Simulation summary

Within DFT-LDA, a neutral Fe-on-Co antisite in BaFeCoP2 (I-4m2) (25-atom cell, from the pure elements) (remark: doubtful: it includes the strain energy of another functional's geometry) is found to have an energy of formation of -0.10 eV.
A neutral Se-on-S antisite (Se<sub>S</sub>) (site 2 of 2) in In<sub>3</sub>Se<sub>2</sub>S (P3m1) (36-atom supercell, elemental reference states) was studied in rVV10, where its energy of formation equals 0.24 eV.